DFT results

* HfZrTa2S8 in P2/m, -2% uniaxial strain along [010]: PBE+D3(BJ) lattice constant a 6.032 angstrom, length of lattice vector b 3.378 angstrom, lattice constant c 11.53 angstrom, density 6.280 g cm⁻³, average nearest-neighbor distance ⟨dNN⟩ 2.478 angstrom, min. S–1NN distance 2.467 angstrom
* ScInGa2O6 in R3, +4.5% shear strain between [1-100] and [11-20]: GGA-PBEsol strain energy per atom 5.455 meV/atom, shear stress 3.577 GPa